Computed values

Formula, Symmetry, System, expt., Theory, Remark, Energy of formation [eV/atom]
Ba1 Br2 H2 O7, C2/c, -, "formation enthalpy -252.1 kcal/mol, or -0.911 eV/atom (298 K)", HSE06, -, -0.8
Y2Mn2ReNiSi4, I-4, -, -, vdW-DF2, doubtful: it includes the strain energy of another functional's geometry, -0.4
SrRuPb2O6, P21/c, -, -, AM05, doubtful: it includes the strain energy of another functional's geometry, -1.4
Ag3 Au1 Ga3, Amm2, -, -, PBEsol, -, 0.0
bixbyite In2O3, Ia-3, -, "formation enthalpy -925.79 kJ/mol (cubic, 298.15 K)", LDA, doubtful: it includes the strain energy of another functional's geometry, -1.9
Ga2S3 (digallium trisulfide), Cmc21, -, Ga2S3 (Cc): formation enthalpy -516.3 kJ/mol (298 K), PET-OMAD-S+D3(BJ) (machine-learned potential), -, -0.8
Mg1 Pb4 S4 Se1, I4/m, -, -, WC, doubtful: it includes the strain energy of another functional's geometry, -0.8
As1 Sn3 Te2, I4/mmm, -, -, r2SCAN, -, -0.1
Co2 Cu1 Ti2, P4/mbm, -, -, r2SCAN+rVV10, doubtful: it includes the strain energy of another functional's geometry, -0.1
HgSe, Pmn21, -, HgSe (F-43m): formation enthalpy -59.5 kJ/mol (298 K), LDA, doubtful: it includes the strain energy of another functional's geometry, -0.1
O3 Se5 Zr5, Cm, -, -, BLYP, doubtful: it includes the strain energy of another functional's geometry, -2.0
Co7 Ir5 Rh2, P3m1, -, -, LDA, doubtful: it includes the strain energy of another functional's geometry, 0.1
Al1 Ga1 N1 Sb1, Cc, -, -, HSE06, -, -0.3
Nb2RuTe4, C2/m, -, -, r2SCAN, -, -0.4
TaSn4S5Se5, Cm, "sheet, 1 layer", -, r2SCAN+D3(BJ), -, -0.5
Nb1 Sb1 Ti1, P4/nmm, -, -, r2SCAN+SOC, -, -0.4